According to DFT-LDA, WPt (P4/mmm) has a V/N of 14.8 Å³/atom.
At the DFT (PBE) level, Ni4Au2Si7 (C2/m) shows a maximum site-projected spin moment of 0.000 μ_B.